Task: estimate the PW6B95-D3(BJ)//ωB97X-D3(BJ) result for the gas-phase addition W((CH3)3CN)2(N(CH3)2)2 + SiH2Cl2 → W(SiH2ClNC(CH3)3)((CH3)3CN)(N(CH3)2)2Cl (remark: not checked against measurements).
Answer: ΔH_rxn at 298 K -73.6 kJ mol⁻¹

Q: What does r2SCAN-D4//ωB97X-D3(BJ) give for the insertion channel of the gas-phase SiHCl + SiBr4 reaction leading to SiHBrClSiBr3?
A: The ΔH_rxn at 298 K is -220.9 kJ mol⁻¹.

Q: What does CCSD(T)//ωB97X-D3(BJ) give for the bimolecular gas-phase exchange RhHCl2 + SiH4 → RhH2Cl + SiH3Cl (remark: not checked against measurements; a large T1 diagnostic)?
A: The ΔH_rxn at 298 K is -63.7 kJ mol⁻¹.

Q: What does PBE0-D3(BJ)//ωB97X-D3(BJ) give for the gas-phase protolysis Mo(N(CH3)2)4 + CH3CH(CH3)OH → Mo(CH3CH(CH3)O)(N(CH3)2)3 + HN(CH3)2 (remark: the same calculation in ωB97M-V missed its lab check on transition metals' reaction enthalpies)?
A: The ΔH_rxn at 298 K is -17.5 kJ mol⁻¹.

Task: estimate the CCSD(T)//ωB97X-D3(BJ) result for the reaction of HfCl2F2 with HF to form HfClF3 and HCl in the gas phase (remark: the same calculation in ωB97M-V missed its lab check on transition metals' reaction enthalpies).
Answer: ΔH_rxn at 298 K -21.4 kJ mol⁻¹

Task: estimate the CCSD(T)//ωB97X-D3(BJ) result for the bimolecular gas-phase exchange IrH3F3 + SiH4 → IrH4F2 + SiH3F (remark: not checked against measurements; a species has a lower, rearranged form; strong spin-orbit coupling is left out; a species is a high-lying quartet, not what would really form).
Answer: ΔH_rxn at 298 K -142.1 kJ mol⁻¹

Q: What does r2SCAN-D4//ωB97X-D3(BJ) give for the reaction of SiH(CH3)(NH2)2 with NH3 to form SiH(NH2)3 and CH4 in the gas phase?
A: The ΔH_rxn at 298 K is -70.9 kJ mol⁻¹.

Q: What does r2SCAN-D4//ωB97X-D3(BJ) give for the bimolecular gas-phase exchange WH3(O)Cl + SiH4 → WH4(O) + SiH3Cl (remark: not checked against measurements)?
A: The ΔH_rxn at 298 K is 114.8 kJ mol⁻¹.

Q: What does PW6B95-D3(BJ)//ωB97X-D3(BJ) give for the protolytic ligand substitution of MoBr4(g) with (CH3)3CNH2(g) that produces Mo((CH3)3CNH)Br3(g) and releases HBr(g) (remark: the same calculation in ωB97M-V missed its lab check on transition metals' reaction enthalpies)?
A: The ΔH_rxn at 298 K is 19.2 kJ mol⁻¹.

Q: What does PW6B95-D3(BJ)//ωB97X-D3(BJ) give for the Si(CH2)(CH3)3 + CHF3 abstraction channel of the gas-phase Si(CH3)4 + CF3 reaction?
A: The ΔH_rxn at 298 K is -13.7 kJ mol⁻¹.

Task: estimate the PBE0-D3(BJ)//ωB97X-D3(BJ) result for the gas-phase abstraction Ru(CH2CHCHCH2)(PhEt) + O → Ru(cyclo[C(CHCH3)CHCHCHCHCH])(CH2CHCHCH2) + OH (PhEt: ethylbenzene) (remark: the same calculation in ωB97M-V missed its lab check on transition metals' reaction enthalpies).
Answer: ΔH_rxn at 298 K -64.9 kJ mol⁻¹

Q: What does PBE0-D3(BJ)//ωB97X-D3(BJ) give for the reaction of RuHF4 with H2 to form RuH2F3 and HF in the gas phase (remark: the same calculation in ωB97M-V missed its lab check on transition metals' reaction enthalpies; a species has a lower, rearranged form; a species is a high-lying doublet, not what would really form)?
A: The ΔH_rxn at 298 K is 86.5 kJ mol⁻¹.

Task: estimate the PW6B95-D3(BJ)//ωB97X-D3(BJ) result for the bimolecular gas-phase exchange WH2(O)F2 + BH3 → WH3(O)F + BH2F (remark: not checked against measurements).
Answer: ΔH_rxn at 298 K -61.0 kJ mol⁻¹

Task: estimate the CCSD(T)//ωB97X-D3(BJ) result for the gas-phase ligand exchange MoOCl4 + In(CH3)3 → MoO(CH3)Cl3 + In(CH3)2Cl (remark: not checked against measurements).
Answer: ΔH_rxn at 298 K -77.6 kJ mol⁻¹

Q: What does PBE0-D3(BJ)//ωB97X-D3(BJ) give for the gas-phase protolysis HfF4 + CH3CH2OH → Hf(CH3CH2O)F3 + HF (remark: the same calculation in ωB97M-V missed its lab check on transition metals' reaction enthalpies)?
A: The ΔH_rxn at 298 K is 26.7 kJ mol⁻¹.

Q: What does ωB97M-V//ωB97X-D3(BJ) give for gas-phase H2O activation by Ru(CH2CHCH2)2 through oxidative addition to yield RuH(CH2CHCH2)2(OH) (remark: this method missed its lab check on transition metals' reaction enthalpies)?
A: The ΔH_rxn at 298 K is -31.1 kJ mol⁻¹, the ΔG of reaction at 100 °C and 1 bar is 27.1 kJ mol⁻¹, the ΔG of reaction at 200 °C and 1 bar is 42.8 kJ mol⁻¹, the ΔG of reaction at 300 °C and 1 bar is 58.4 kJ mol⁻¹ and the ΔG of reaction at 400 °C and 1 bar is 73.9 kJ mol⁻¹.